HSE gives a nanosheet of Tl2HfSe3 in P21/m, #11 (2 layers thick) (remark: doubtful) a mean electron mass of 0.48 m_e.

DFT-LDA predicts that GeSSe in P21/c has a mean electron mass of 0.69 m_e.

r²SCAN gives Al2SiSe in I-42d a mean electron mass of 0.36 m_e.

r²SCAN predicts that Cd2HgSSe2 in I-4m2, #119 has a mean electron mass of 0.06 m_e.

GAM predicts that InGaAl4As6 in Cm has a mean electron mass of 0.06 m_e.

r²SCAN gives RbGeF2Cl in P21/m (remark: doubtful) a mean electron mass of 3.23 m_e.

GGA-PBEsol predicts that Ca4PbTe5 in I4/mmm, #139 has a mean electron mass of 0.15 m_e.

GGA-PBEsol gives CsLi2BiBr6 in R-3, #148 a mean electron mass of 0.70 m_e.

r²SCAN predicts that SrZnOTe in P63mc, #186 has a mean electron mass of 0.22 m_e.

HSE gives a nanosheet of SnGeBi4Te8 in P2/m, #10 (2 layers thick) a mean electron mass of 0.11 m_e.

MS0 predicts that Ca4Pb6As6O24BrCl in P-3, #147 has a mean electron mass of 0.98 m_e.

r2SCAN+rVV10+SOC gives a nanosheet of HfSn3S5Se3 in Pm, #6 (2 layers thick) a mean electron mass of 0.34 m_e.